With r²SCAN, we obtain for the 72 Ga atoms in amorphous Ga2O3 (defect-free, quenched sample 6) (remark: not checked against measurements; a learned potential made the glass) a standard deviation over atoms of the initial-state Ga 1s shift of 0.24 eV, a lowest initial-state Ga 1s binding-energy shift (relative to their mean) of -0.64 eV and a highest initial-state Ga 1s binding-energy shift (relative to their mean) of 0.53 eV.